Calculated properties

Sc2ZnZr, thin film exposing the (110) face, about 9 Å thick (on the ordered crystal's own axes), with Y for the outermost Sc
functional: HSE06
theoretical band gap: 0.00 eV

ScHf5C6 (C2/m)
functional: r2SCAN+SOC
density of states within about 0.4 eV of the Fermi level: 0.221 states/eV per atom

In3GaAs4 (P3m1), (11-20) surface, 10.5 Å film
functional: r²SCAN
mean distance to the nearest neighbour: 2.555 Å
distance between the film's outermost nuclei: 9.107 Å
shortest distance between two atoms: 2.401 Å

Ba2PdSn6 (P-3m1, no. 164)
functional: GGA-PBEsol
volume: 27.5 Å³/atom

PdNi2P, (010) film, about 8 Å thick (on the ordered crystal's own axes), with Li for the outermost Pd
functional: GGA-PBEsol
mean distance to the nearest neighbour: 2.251 Å
height between the outermost atoms: 7.465 Å
distance from a replaced site to the nearest atom of the rest of the film: 2.496 Å

TaW4(100) surface (I4/m, no. 87), 17.8 Å film
functional: GGA-PBEsol
work function: 4.45 eV

Mg3HfIn4 (C2/m), Zn substituting for In, 1 in 16
functional: vdW-DF-cx
remark: doubtful: it includes the strain energy of another functional's geometry
substitution energy: -0.06 eV

Br5Fr2NbSe(100) surface (I4mm, no. 107), 7.6 Å film
functional: HSE12
electron affinity: 3.99 eV

Au2CuSc3 (P4/mmm, no. 123)
functional: MVS
density of states within about 0.2 eV of the Fermi level: 0.684 states/eV per atom

Cu2SiS3 (Cmc21), (100) surface, 16.2 Å film
functional: HSE06
mean distance to the nearest neighbour: 2.167 Å
distance between the film's outermost nuclei: 14.65 Å
shortest distance between two atoms: 2.075 Å

Co3Fe3Ni2Pt2 (P4mm, no. 99), neutral Fe vacancy (site 2 of 3), 40-atom cell, from the pure elements
functional: PET-OMat-S (machine-learned potential)
defect formation energy: 1.79 eV

AuAlS2 (P2/c), (010) surface, 14.1 Å film
functional: GGA-PBEsol
ionization energy: 5.27 eV

LaNa2Se4Y (P2/m, no. 10), Sb dopant on a Se site (next to 1 La, 3 Na and 2 Y), 1 in 16
functional: r²SCAN
theoretical widest gap near the Fermi level: 1.105 eV
theoretical gap between filled and empty levels: 0.235 eV

Cr2O6SnZn (R3, no. 146), neutral Cr vacancy (site 2 of 2), 40-atom cell
functional: r²SCAN
net spin moment of the cell: 18 μB
largest spin moment on one atom: 2.590 μB

Ta6TiW (Pm-3, no. 200)
functional: N12
density of states within about 0.4 eV of the Fermi level: 1.041 states/eV per atom

BaLa2Te4 (Cmcm), Sb substituting for Te (next to 2 Ba and 2 La), 1 in 16
functional: r²SCAN
theoretical widest gap near the Fermi level: 0.479 eV
theoretical gap between filled and empty levels: 0.479 eV